According to r2SCAN+rVV10 with HSE06 band edges, a Siᵢ center in alpha-germanium monotelluride (at the chemical-potential limit giving the lowest formation energy, Δμ(Si) = -0.11 eV (elemental reference)) (remark: a lower state may be missing; the guest may have taken a host atom's site; not checked against measurements) has a formation energy with Fermi level at valence band top (charge +2) of 2.15 eV.

At the harmonic transition-state theory on rev-vdW-DF2 level, the reaction CHOH* → CH* + OH* on Ru(0001) (remark: this method missed its lab check on barriers) shows a log10 of the forward rate constant in s⁻¹ (200 °C) of 10.1, a log10 of the forward rate constant in s⁻¹ (300 °C) of 10.7, a log10 of the forward rate constant in s⁻¹ (400 °C) of 11.1 and a log10 of the backward rate constant in s⁻¹ (300 °C, per site at unit coverages) of -1.0.

At the rev-vdW-DF2 with HSE06 band edges level, a C_Zr center in orthorhombic zirconium dioxide (space group Pca2₁) (chemical potentials referenced to the elemental phases) (remark: not checked against measurements) shows a formation energy with Fermi level in mid gap of 8.62 eV and a most stable charge with Fermi level in mid gap of 0.00 e.

At the CCSD(T)//ωB97X-D3(BJ) level, the formation of the WCl₂⁺/H⁻ ion pair in electron collisions with free WHCl₂ molecules (remark: not checked against measurements) shows a thermochemical threshold energy at 0 K of 10.21 eV.

According to r2SCAN ΔSCF on r2SCAN+rVV10 geometries, an N atom (in C4H13N2Si; bonded to 2 C and Si; accepting an H bond from O) of the adsorbed product of the step O-H* + SiH(NMe2)3 → O-SiH(NMe2)2* + HNMe2 on SiO₂(101) (α-cristobalite, single SiOH: 4.9 nm⁻²) (areal coverage of 0.61 per square nanometer) (remark: its lab check passed, but had no case like this; the product may have lower forms) has a core-level N 1s binding energy (from the vacuum level of the adsorbate-free surface, calibrated to one measured line) of 404.49 eV.

At the r2SCAN meta-GGA level, a Nᵢ center in wurtzite gallium(III) nitride (space group P6₃mc) (charge 0, Cs symmetry, local vibrational mode: the 2nd highest of 4, mostly of atoms other than the defect's N) shows an isotope shift of the harmonic wavenumber (¹⁵N in place of ¹⁴N at an N 1.35 Å from the defect's N) of -23.0 cm-1.

According to HSE06 hybrid DFT, a Fᵢ center in cubic ordered InAs₀.₂₅P₀.₇₅ (space group P-43m) (atomically ordered alloy) (remark: a lower state may be missing; a further charge may be stable; this method missed its lab check) has a highest stable charge of 1 e and a lowest stable charge of -1 e.

According to optB86b-vdW, a bilayer of WSSe (S-W-Se from the bottom) on MoSSe (S-Mo-Se from the bottom) in AbA AcA stacking (bottom-up stacking notation, uppercase anions, strained into a commensurate 1×1 cell) (remark: not checked against measurements) has an electrostatic potential step (vacuum above minus below) of 1442.4 mV.

At the HSE06 ΔSCF on r2SCAN geometries level, C on N's site next to Si on N's site in β-Si3N4 (space group P63/m) (charge 0, on the N site with 3 Si at 1.73 Å, atom: Si with 1 C at 1.93 Å and 3 Si at 2.17 Å, part of the defect) (remark: such values missed their lab check; the frozen core may make Si's shifts 10 to 20% too large) shows a core-level Si 2p binding-energy shift (relative to the perfect crystal) of -3.66 eV.

At the RPBE//r2SCAN+rVV10 level, the reaction SnH4(g) + H* → SnH3* + H2(g) (exchange with a surface group; the two bonds swap partners) at a surface Si atom that is rebonded to a step on stepped Si(001)-2x1:H surface, SB steps, rebonded edge structure (periodic surface cell, 4.73 nm²) (remark: not checked against measurements) shows an adsorption energy before reaction (negative if bound) of 0.14 eV, a reaction energy (from the separated reactants to the separated products) of -0.24 eV, a reaction energy (from the separated reactants to the adsorbed products, before desorption) of -0.24 eV and a desorption energy of the gaseous product of 0.00 eV.

At the transition-state theory on HSE06-D3(BJ)//r2SCAN+rVV10 level, the reaction O-H* + O-HfCl3* → (O)2HfCl2* + HCl (later ligand exchange; following O-H* + HfCl4 → O-HfCl3* + HCl; the grafted Hf is bonded to two O and one OH of the surface) on hydroxylated monoclinic HfO2(-111), with 2.3 terminal OH and 2.3 bridging OH per nm² (1.31 nm² cell) (remark: r2SCAN+rVV10 missed its lab check on barriers; the products lie above the transition state) shows a log10 of the rate constant of crossing the barrier in s⁻¹ (100 °C) of -7.0, a log10 of the rate constant of crossing the barrier in s⁻¹ (200 °C) of -2.6, a log10 of the rate constant of crossing the barrier in s⁻¹ (300 °C) of 0.2 and a log10 of the rate constant of crossing the barrier in s⁻¹ (400 °C) of 2.2.

At the r2SCAN meta-GGA level, monoclinic NiBi₂ (space group C2/m) (relaxed using the r2SCAN functional, b the shortest axis and a the longest) shows a product ρλ of resistivity and mean free path (constant mean free path, from the conductivity's mean over directions) of 17.5 ×10⁻¹⁶ Ω m².

At the r2SCAN+rVV10 level, the reaction O-H* + Hf(NO3)4 → O-Hf(NO3)3* + HNO3 on amorphous Al2O3 with 7.2 OH per nm² (1.11 nm² cell) (remark: not checked against measurements; one patch of a glass that a learned potential made; other bonds change too; the slab has a lower form) shows a reaction energy (from the separated reactants to the adsorbed products) of -1.38 eV, a reaction energy (from the separated reactants to the separated products) of -0.69 eV and a desorption energy of the gaseous product of 0.68 eV.

According to B2GP-PLYP-D3(BJ)//ωB97X-D3(BJ), the gas-phase dissociative electron attachment e⁻ + AsFCl → AsCl⁻ + F (remark: not checked against measurements) has a thermochemical threshold energy at 0 K of 3.09 eV.

According to rev-vdW-DF2, CH₂C(O)CHC(O)O* → CH₂C(O)CHCO* + O* on Cu(111) (remark: this method missed its lab check) has an activation barrier from the adsorbed reactant of 1.11 eV.

According to ωB97M-V//ωB97X-D3(BJ), gaseous RhCp(SMe2) (name: (cyclopentadienyl)(dimethyl sulfide)rhodium) (remark: not checked against measurements; a ground state's spin is unsure) has a vertical ionization energy of 6.03 eV, an adiabatic ionization energy of 5.78 eV, a vertical electron affinity of 0.19 eV and an adiabatic electron affinity of 0.61 eV.

According to RPBE on rescaled rev-vdW-DF2 geometries, one Hf atom replacing one Si atom 4.2 Å under the Si-terminated (10-12) face of TaSi₂ (remark: the same calculation in rev-vdW-DF2 missed its lab check on pure metals) has a substitution energy (Hf taken from solid Hf, Si returned to solid Si) of 1.59 eV.

According to rev-vdW-DF2, orthorhombic molybdenum diiodide (space group Cmce) (remark: not checked against measurements) has a harmonic free energy of formation at 200 °C (from solid Mo and I2 gas at 1 bar) of -0.338 eV/atom, a harmonic free energy of formation at 300 °C (from solid Mo and I2 gas at 1 bar) of -0.283 eV/atom and a harmonic free energy of formation at 400 °C (from solid Mo and I2 gas at 1 bar) of -0.229 eV/atom.

According to r2SCAN+rVV10, wurtzite AlN with Ca on 12.5% of the cation sites and Hf on 12.5% of the cation sites (stress-free, one quasi-random Al36Ca6Hf6N48 cell, uniform polarization reversal through the layered hexagonal structure) has a volume per cation site (at the transition state) of 22.12 Å³, a c/a ratio (at the transition state) of 1.276 and a calculated band gap (at the transition state) of 1.79 eV.

According to LDA on r2SCAN+rVV10 geometries, a zero-bias junction of w-Al₀.₆₇Sc₀.₃₃N(0001) with Ti-terminated TiN(111) on both sides (8 cation planes thick, ordered alloy with zigzag chains of the rarer cation, at -1% biaxial strain, rock-salt TiN strained to fit the film, abrupt single-domain model) (remark: the same calculation in r2SCAN+rVV10 missed its lab check; the electrode is strained by up to 6.5%; includes any change in the interface's bonding) has a change in the electron barrier on polarization switching (pointing away from the electrode minus toward it) of -0.98 eV.

At the harmonic transition-state theory on RPBE//rev-vdW-DF2 level, the reaction Mo(acac)2* + O* → Mo(acac)* + CH3C(O)2CHC(CH3)O* on Mo(321) (acac: acetylacetonate) (remark: a much lower path may exist; only an estimate, as no saddle converged) shows a log10 of the forward rate constant in s⁻¹ (200 °C, per site at unit coverages) of -8.2, a log10 of the forward rate constant in s⁻¹ (300 °C, per site at unit coverages) of -4.3, a log10 of the forward rate constant in s⁻¹ (400 °C, per site at unit coverages) of -1.6 and a log10 of the backward rate constant in s⁻¹ (300 °C, per site at unit coverages) of -4.8.

At the r2SCAN meta-GGA level, an In atom (bonded to 5 O; 3.50 Å from the defect) at an O vacancy holding two H (charge +2; as one H on metal and a hydroxyl; the missing O was bonded to 1 In, 2 Ga and 1 Zn; nearest metals Zn at 1.8 Å, In at 2.0 Å, Ga at 2.4 Å, Ga at 2.8 Å and Ga at 3.2 Å) in amorphous phase of In-Ga-Zn-O with 1:2:1 cation stoichiometry (remark: not checked against measurements; a learned potential made the glass; includes a lasting rearrangement of the glass; without the cell's charged background, about 0.2 eV higher per unit of positive charge; with the core hole its sign may differ) shows an initial-state In 1s binding-energy shift (relative to its element's mean in the defect-free film) of 0.14 eV and an initial-state In 1s binding-energy shift (relative to the same atom without the defect) of 0.20 eV.

According to harmonic transition-state theory on r2SCAN+rVV10//rev-vdW-DF2, NH₂* + O* → NH* + OH* on Al₃Sc(111) (Al/Sc termination) (remark: the same calculation in rev-vdW-DF2 missed its lab check on barriers) has a log10 of the forward rate constant in s⁻¹ (200 °C, per site at unit coverages) of 3.3, a log10 of the forward rate constant in s⁻¹ (300 °C, per site at unit coverages) of 5.0, a log10 of the forward rate constant in s⁻¹ (400 °C, per site at unit coverages) of 6.2 and a log10 of the backward rate constant in s⁻¹ (300 °C, per site at unit coverages) of 9.1.

According to ωB97M-V//r2SCAN+rVV10, bare m-WO₃(001) with adsorbed MoCl₅ (coverage 0.92 × 10¹⁴ cm⁻², molecular state) (remark: not checked against measurements) has an adsorption energy (negative if bound) of -1.31 eV.

According to optB88-vdW//rev-vdW-DF2, Al(CH3CH(CH2)CH3)2 adsorbed on Al-terminated θ-CuAl2(001) (remark: the same calculation in rev-vdW-DF2 missed its lab check) has a formation energy (against Al(s), CH4(g) and H2(g)) of 3.98 eV.

According to ωB97M-V//ωB97X-D3(BJ), the gas-phase fragmentation of GeH₂Br₂⁺ to H⁺ and neutral GeHBr₂ (remark: not checked against measurements) has a dissociation energy at 0 K of 6.68 eV.

According to r2SCAN meta-GGA, gadolinium-doped wurtzite GaN (8.33% of cation sites) ((0001) film, +1% biaxial strain, one Ga₄₄Gd₄N₄₈ SQS) (remark: not checked against measurements) has an electromechanical coupling kt² of 3.7 %.

At the PBE0-D3(BJ) on r2SCAN+rVV10 geometries level, the reaction Si-O + NH3 → Si-NH2 + H-O of one molecule with one Si-O bond in methylated silica glass (SiCOH) with equal numbers of methyl groups and Si atoms (simulation cell Si₂₂C₂₂O₃₃H₆₆) (for the bond with the lowest-lying transition state identified) (remark: barely checked against measurements; the glass is a bond-switching model; probably about 0.2 eV too low, to judge by coupled cluster on molecules) shows an activation barrier (from the molecule's lowest state beside the bond) of 1.14 eV.

According to RPBE, germanium segregated at the Mo(001)∥TiN(001) coincidence interface (one solute per 0.79 nm² of interface, lattice-matched at 8:9 surface cells with a 45° twist, mismatch strain of -0.7% and -0.7% taken up by TiN) (remark: the same calculation in r2SCAN missed its lab check; an idealized interface, with no sites tried inside the TiN) has a Rice-Wang change in the work of separation per solute atom (negative if embrittling) (solute on the Mo fracture surface) of -0.69 eV.

At the r2SCAN meta-GGA level, the nearest metal to an H on metal at interstitial H (charge -1) in amorphous indium-gallium oxide (1:5 In:Ga) (remark: such values missed their lab check; a learned potential made the glass; some sites include a lasting rearrangement of the glass; most sites probably have a lower form) shows a size of the quadrupole coupling C_Q of ⁷¹Ga (mean over 8 sites where that is Ga) of 23.9 MHz, a size of the quadrupole coupling C_Q of ⁷¹Ga (lowest of 8 sites where that is Ga) of 6.3 MHz, a size of the quadrupole coupling C_Q of ⁷¹Ga (highest of 8 sites where that is Ga) of 34.0 MHz and a scatter (1σ) of the size of the quadrupole coupling C_Q of ⁷¹Ga (over 8 sites where that is Ga) of 10.1 MHz.

According to HSE06 hybrid DFT, interstitial O near the interface of amorphous Al2O3 on amorphous InGaZnO4 (5.3 Å into the amorphous InGaZnO4 from interface 2, bonded to 1 Ga + 1 O + 1 Zn at charge +2, bonded to 1 Ga + 2 In at charge -2) (remark: one site in one model; the defect moves or rebonds away from this site; its depth differs with its charge; this method missed its lab check) has a transition level above valence band of amorphous InGaZnO4 (+2/+1) of 1.06 eV, a transition level below conduction band of amorphous InGaZnO4 (+2/+1) of 1.56 eV, a transition level above valence band of amorphous Al2O3 (+2/+1) of 0.99 eV and a transition level below conduction band of amorphous Al2O3 (+2/+1) of 4.45 eV.

At the transition-state theory on ωB97M-V//r2SCAN+rVV10 level, the reaction O-H* + MoO2Cl2 → O-MoO2Cl* + HCl (first ligand exchange) on anatase TiO₂(001) ALD starting surface with 4.7 terminal hydroxyls (OH) per nm² (periodic surface cell, 1.28 nm²) (remark: r2SCAN+rVV10 missed its lab check on barriers; the products lie above the transition state) shows a log10 of the rate of crossing the barrier in s⁻¹ (from the gas at 1 Torr, per free site, 100 °C) of 3.2, a log10 of the rate of crossing the barrier in s⁻¹ (from the gas at 1 Torr, per free site, 200 °C) of 2.3, a log10 of the rate of crossing the barrier in s⁻¹ (from the gas at 1 Torr, per free site, 300 °C) of 1.8 and a log10 of the rate of crossing the barrier in s⁻¹ (from the gas at 1 Torr, per free site, 400 °C) of 1.5.